DFT results

formula	symmetry	method	result
Nb-Mo-Cu-Al compound NbMoCu₂Al₄	C2, monoclinic	MACE-MPA-0 (machine-learned potential)	volume 14.8 Å³ per atom
Ag2FeCuP2O8	P-4	AM05	magnetic moment 0.36 μB per atom